Calculated properties

Crystal & Space group & Case & Method & Remark & Result & experiment \\
\hline
CdS$_{3}$Se$_{2}$Zn$_{4}$ & I$\bar{4}$m2 & (100) face, 5.9 Å film & r2SCAN & - & electron affinity 3.63 eV & - \\
α-BiClO$_{3}$Se & - & neutral missing Se atom, 24-atom cell & LDA & - & net spin moment of the cell 2 μB; largest spin moment on one atom 1.042 μB & - \\
Cd$_{3}$MgO$_{8}$Sn$_{2}$ & Imm2 & In substitutional on Sn, 1 in 4 & r2SCAN & - & largest spin moment on one atom 0.178 μB & - \\
Hf$_{4}$N$_{3}$ & R3m & Ti substitutional on Hf (site 2 of 4), 1 in 16 & PBEsol & - & density of states within about 0.4 eV of the Fermi level 0.427 states/eV per atom; spin polarisation near the Fermi level -0.38 %; largest spin moment on one atom 0.011 μB & - \\
GeSc$_{2}$Te$_{4}$ & P$\bar{1}$ & - & HSE06 & - & computed band gap 0.85 eV & - \\
Ga6P3AsSb2 & P3m1 & neutral Sb vacancy (site 2 of 2), 36-atom cell & PBEsol & doubtful: two programs disagree under PBEsol & net spin moment of the cell 0.344 μB & - \\
gamma-MoNi$_{3}$ & - & (001) face, 8.8 Å film & AM05 & - & work function 4.12 eV & - \\
Sc2Pd3Al & P-3m1 & - & HSEsol & - & density of states within about 0.4 eV of the Fermi level 0.426 states/eV per atom & - \\
CoRh$_{3}$Ru$_{3}$Ti & Pmm2 & - & PBEsol & - & density of states within about 0.4 eV of the Fermi level 1.126 states/eV per atom; spin polarisation near the Fermi level 1.48 %; largest spin moment on one atom 1.123 μB; energy of mixing from Rh3Co4Ti and Rh3Ru4Ti in the Pmm2 structure 35.61 meV/atom & - \\
corundum-type V2O3 & R-3c & - & r2SCAN & - & density 4.949 g/cm³; mean distance to the nearest neighbour 1.973 Å; lattice constant a 4.982 Å; lattice constant c 14.04 Å; mean distance from V to its 6 nearest neighbours 2.021 Å & density = 4.87 g/cm³ (293 K), a = 4.951 Å (corundum) \\
CoHfSi & P4/nmm & neutral missing Hf atom, 24-atom cell & r2SCAN & - & density of states within about 0.4 eV of the Fermi level 0.572 states/eV per atom & - \\
H$_{6}$NiSr & R$\bar{3}$m & neutral missing H atom, 32-atom cell & LDA & doubtful & computed widest gap near the Fermi level 0.356 eV & - \\
PdSc$_{2}$Zn$_{5}$ & P2$_{1}$/m & neutral missing Zn atom (10-fold site), 32-atom cell & HSE06 & - & density of states within about 0.4 eV of the Fermi level 0.406 states/eV per atom & - \\
N$_{2}$OZr$_{6}$ & Pnnm & (001) face, 4.9 Å film & MACE-MPA-0 (machine-learned potential) & - & surface energy 1.98 J/m2 & - \\
Al$_{2}$SrZn$_{2}$ & I4/mmm & - & r2SCAN & - & volume 20.3 Å³/atom & - \\
CMo$_{2}$NTa$_{2}$ & P$\bar{3}$m1 & O substitutional on C, 1 in 4 & PBEsol & - & substitution energy -0.96 eV & - \\
IrKS$_{2}$ & - & (11$\bar{2}$0)-oriented film, about 11 Å thick (on the ordered crystal's own axes), with Ag for the outermost K & PBEsol & - & mean distance to the nearest neighbour 2.477 Å; height between the outermost atoms 8.898 Å; distance from a replaced site to the nearest atom of the rest of the film 2.900 Å & - \\
Ga$_{4}$MnO$_{8}$Zn & F$\bar{4}$3m & - & HSE06 & - & volume 10.6 Å³/atom & - \\
CdHg$_{2}$STe$_{2}$ & Cmc2$_{1}$ & (010) face, 7.7 Å film & HSE06 & - & electron affinity 4.07 eV & - \\
PTe$_{14}$Zr$_{3}$ & Cm & middle pair & PET-OMAD-S+D3(BJ) (machine-learned potential) & doubtful: the cells may differ in a second way, such as a distortion that only some of them made, so their differences needn't come from the stated change & interaction energy of the pair (negative for attraction) -0.107 eV & - \\
Al$_{4}$Cu$_{3}$InNi$_{2}$ & Cm & - & PBEsol & - & energy of formation -0.28 eV/atom & - \\
CrRuTa$_{6}$ & I4/mmm & - & HSE12s & - & density of states within about 0.4 eV of the Fermi level 0.565 states/eV per atom & - \\
LiNbIrAl & F-43m & - & MACE-MPA-0+D3(BJ) (machine-learned potential) & - & energy of formation -0.63 eV/atom & - \\
LaRhSi & P213 & (001) surface, 6.3 Å film & r2SCAN & - & surface energy 1.39 J/m2 & - \\
Ta$_{3}$W$_{13}$ & Amm2 & - & SG4 & - & density of states within about 0.4 eV of the Fermi level 0.401 states/eV per atom & - \\
TiRhAs & P-62m & (10-10) surface, 16.7 Å film & r2SCAN & - & work function 3.90 eV & - \\
CrV$_{5}$ & P6$_{3}$/mmc & - & HSE12s & - & computed band gap 0.00 eV & - \\
Nb$_{3}$Si$_{2}$ & P4/mbm & Sn substitutional on Nb (4-fold site), 1 in 18 & r2SCAN & - & density of states within about 0.4 eV of the Fermi level 0.495 states/eV per atom & - \\
B$_{2}$HgO$_{6}$Sn & R$\bar{3}$ & - & evGW0@r²SCAN & - & computed widest gap near the Fermi level 4.021 eV; computed gap between filled and empty levels 4.021 eV & - \\
CSiTiV & Pmm2 & neutral vanadium-on-Ti antisite defect (12-fold site), 32-atom cell & HSE12s & - & density of states within about 0.4 eV of the Fermi level 0.430 states/eV per atom & - \\
RuSeSn & - & (010)-oriented film, about 9 Å thick (on the ordered crystal's own axes), with S for the outermost Se & r2SCAN & - & work function 4.52 eV & - \\
CoGe$_{4}$Pt$_{2}$ & C2/m & - & HSE06 & - & computed band gap 0.00 eV & - \\